compound; space group; functional; result
AuSe6Br2; No. 2; r2SCAN+rVV10; "electron effective mass along an axis tilted 15 degrees from [10−1] 1.6 m_0; me* at 20° from the (010) plane normal 2.9 m_0; me* at 20° from a 8.9 m_0"
YBi2FeO6; No. 146; r2SCAN+U; "electron effective mass in the ab plane 35 m_0; me* along c 22 m_0"
FeSO3; No. 62; r2SCAN+U; "me* along c 4.1 m_0; conduction-band effective mass along b 5.4 m_0; conduction-band effective mass along a 12 m_0"
Sr(OH)2; No. 62; r2SCAN meta-GGA; "conduction-band effective mass along b 0.43 m_0; conduction-band effective mass along a 0.50 m_0; me* along c 0.50 m_0"
BaMgS2; P4/nmm; r2SCAN+rVV10; "electron effective mass in the ab plane 0.40 m_0; me* along c 0.68 m_0"
C14H28MnN6O4S2; No. 2; r2SCAN+rVV10; "effective mass mn* for electrons 18° away from the c axis 3.3 m_0; me* at 19° from the (010) plane normal 5.1 m_0; me* at 25° from a 13 m_0"
C7H14ClN10O6Pr; No. 2; r2SCAN+rVV10; "electron effective mass along an axis tilted 5 degrees from [10−1] 7.5 m_0; electron effective mass along an axis tilted 12 degrees from [110] 32 m_0"
NaLi2ScBr6; No. 5; r2SCAN+rVV10; "me* at 7° from a 3.9 m_0; conduction-band effective mass along b 5.7 m_0; electron effective mass at 7° from the normal to the ab plane 7.0 m_0"
ScSiTe3; P-31m; r2SCAN+rVV10; "electron effective mass in the ab plane 0.46 m_0; me* along c 5.7 m_0"
MnAsO4; Cmmm; r2SCAN+U; "me* along c 6.4 m_0; conduction-band effective mass along a 26 m_0; conduction-band effective mass along b 34 m_0"
MgTi11O20; No. 6; r2SCAN+U; "electron effective mass along an axis tilted 6 degrees from [101] 9.9 m_0; conduction-band effective mass along b 35 m_0"
Ba3InSb3; No. 62; r2SCAN+rVV10; "conduction-band effective mass along b 0.14 m_0; conduction-band effective mass along a 0.76 m_0; me* along c 0.81 m_0"
Ba2PuSbO6; No. 87; r2SCAN meta-GGA; "electron effective mass in the ab plane 5.7 m_0; me* along c 1.0 m_0"
TlEuCl3; No. 63; r2SCAN+rVV10; "conduction-band effective mass along a 0.45 m_0; conduction-band effective mass along b 0.48 m_0; me* along c 0.63 m_0"
K3HoAc2Se6; No. 12; r2SCAN+rVV10; "conduction-band effective mass along b 0.49 m_0; effective mass of electrons at an angle of 3° to the normal of the (100) plane 0.55 m_0; effective mass mn* for electrons 3° away from the c axis 0.68 m_0"
BaPd3F9; No. 20; r2SCAN meta-GGA; conduction-band effective mass along a 25 m_0